Calculated properties

* non-crystalline La37Zr7.1O28.5N27.4: r²SCAN+rVV10 (remark: a learned potential made the glass) ρ 5.963 g/cc, elastic modulus 74.9 GPa, cation coordination number (mean) 5.46, average bond length d_avg 2.427 angstrom, formation energy per atom (E_form) -2.53 eV per atom
* amorphous Si87Ti7Mg6 oxide: a learned potential ρ 2.248 g/cc, atomic number density ρ0 66.03 atoms/nm³, mean coordination number (CN) of cations 4.048
* non-crystalline Al13.2Ta10.5Ti10.1O66.2: r²SCAN+rVV10 (remark: a learned potential made the glass) ρ 5.294 g/cc, elastic modulus 127 GPa, cation coordination number (mean) 5.34, average bond length d_avg 1.914 angstrom, formation energy per atom (E_form) -3.16 eV per atom
* non-crystalline Hf13.7Ta12Ba8.5O65.8: r²SCAN+rVV10 (remark: a learned potential made the glass) ρ 7.634 g/cc, elastic modulus 85.8 GPa, cation coordination number (mean) 6.44, average bond length d_avg 2.281 angstrom, formation energy per atom (E_form) -3.42 eV per atom
* non-crystalline Sn22.4Al9.6In3.6O64.5: r²SCAN+rVV10 (remark: a learned potential made the glass) ρ 5.917 g/cc, elastic modulus 132 GPa, cation coordination number (mean) 5.58, average bond length d_avg 2.022 angstrom, formation energy per atom (E_form) -2.09 eV per atom
* amorphous Si62Ba38 oxynitride with 36% N: r²SCAN+rVV10 (remark: a learned potential made the glass) ρ 4.064 g/cc, elastic modulus 71.2 GPa, cation coordination number (mean) 5.26, average bond length d_avg 2.303 angstrom, formation energy per atom (E_form) -2.43 eV per atom
* non-crystalline Ta22Hf7.7O70.3: r²SCAN+rVV10 (remark: a learned potential made the glass) ρ 8.025 g/cc, elastic modulus 106 GPa, cation coordination number (mean) 5.87, average bond length d_avg 2.003 angstrom, formation energy per atom (E_form) -3.19 eV per atom
* non-crystalline Al14.2B12.6Si8.4La3.1O61.7: r²SCAN+rVV10 (remark: a learned potential made the glass) ρ 2.895 g/cc, elastic modulus 76.2 GPa, cation coordination number (mean) 4.08, average bond length d_avg 1.757 angstrom, formation energy per atom (E_form) -2.98 eV per atom
* amorphous Ni66Ti28Si6: r2SCAN (remark: a learned potential made the glass) ρ 7.379 g/cc, average atomic coordination 12.1, average bond length d_avg 2.575 angstrom, formation energy per atom (E_form) -0.351 eV per atom
* non-crystalline B22Zr8.9K6.1Al3.7O59.3: r²SCAN+rVV10 (remark: a learned potential made the glass) ρ 2.931 g/cc, elastic modulus 48.9 GPa, cation coordination number (mean) 4.52, average bond length d_avg 2.001 angstrom, formation energy per atom (E_form) -2.87 eV per atom
* non-crystalline Hf24.9Sr8.6Sc5.5O50.1N11: r²SCAN+rVV10 (remark: a learned potential made the glass) ρ 7.530 g/cc, elastic modulus 112 GPa, cation coordination number (mean) 5.94, average bond length d_avg 2.230 angstrom, formation energy per atom (E_form) -3.27 eV per atom
* non-crystalline Pb3.4Te31O65.5: r²SCAN+rVV10 (remark: a learned potential made the glass) ρ 5.841 g/cc, elastic modulus 42.0 GPa, cation coordination number (mean) 4.27, average bond length d_avg 2.061 angstrom, formation energy per atom (E_form) -1.11 eV per atom
* non-crystalline iron-boron-phosphorus (56 at.% Fe, 22 at.% B and 22 at.% P): r2SCAN (remark: a learned potential made the glass) ρ 6.323 g/cc, average atomic coordination 10.5, average bond length d_avg 2.385 angstrom, formation energy per atom (E_form) -0.0543 eV per atom
* amorphous tantalum-boron (68 at.% Ta and 32 at.% B): r2SCAN (remark: a learned potential made the glass) ρ 14.55 g/cc, average atomic coordination 11.8, average bond length d_avg 2.726 angstrom, formation energy per atom (E_form) -0.219 eV per atom
* amorphous Al43B23P22Si12 oxide: r²SCAN+rVV10 (remark: a learned potential made the glass) ρ 2.417 g/cc, elastic modulus 66.1 GPa, cation coordination number (mean) 3.90, average bond length d_avg 1.625 angstrom, formation energy per atom (E_form) -2.82 eV per atom
* amorphous cobalt-boron-phosphorus (86 at.% Co, 9 at.% B and 5 at.% P): r2SCAN (remark: a learned potential made the glass) ρ 8.470 g/cc, average atomic coordination 12.3, average bond length d_avg 2.450 angstrom, formation energy per atom (E_form) 0.0353 eV per atom